Computed values

compound	symmetry	case	theory	result	observed
FeMnPtAu5	Pmm2, orthorhombic	-	DFT (r2SCAN)	formation energy -0.08 eV per atom	-
CuAg7	Fm-3m	+2% biaxial strain in the (100) plane	DFT-PBEsol	cell volume per atom 16.4 Å³/atom	-
rock-salt ZnO	Fm-3m, cubic	-1% [111] uniaxial strain	DFT (r2SCAN)	calculated minimum vertical band gap 2.974 eV	unstrained ZnO (P63mc): band gap = 3.37 eV (300 K)
AlGa4NP4	P1, triclinic	biaxially strained by -1.6% in the (001) plane	hybrid DFT (HSE06)	calculated minimum vertical band gap 2.497 eV; energy relative to the unstrained structure 5.889 meV/atom; average in-plane stress (σ_xx + σ_yy)/2 (tensile > 0) -3.280 GPa	-
Cs3RbK2BiAs	P3m1, trigonal	-	hybrid DFT (HSE06)	calculated electronic band gap 0.44 eV	-
MgGe2	R-3m, rhombohedral	-	PET-OMat-S (machine-learned potential)	formation energy -0.04 eV per atom	-
In5PAs4	R-3m, rhombohedral	-	DFT (r2SCAN)	cell volume per atom 22.5 Å³/atom	-
Cu2GaInO4	P-3m1, trigonal	-	LDA+U	cell volume per atom 12.0 Å³/atom	-
ScGeNO2	Imma	-	SevenNet-l3i5+D3(BJ) (machine-learned potential)	cell volume per atom 10.1 Å³/atom	-
Fe2Ni7	P-62m, hexagonal	biaxially strained by +1.2% in the (10-10) plane	DFT (r2SCAN)	net magnetic moment μ 1.17 μB/atom	-
Cd2HgZnS4	Cm	-	WC	formation energy -0.67 eV per atom	-
PS	C2/m, monoclinic	-	rVV10	density 2.292 g/cm^3; avg. NN distance r_NN 2.190 Å; cell length a 12.58 Å; length of lattice vector b 3.208 Å; c 4.615 Å; lattice angle β of the conventional cell 101.1 °	PS (phase not stated): density = 2.22 g/cm³ (298 K)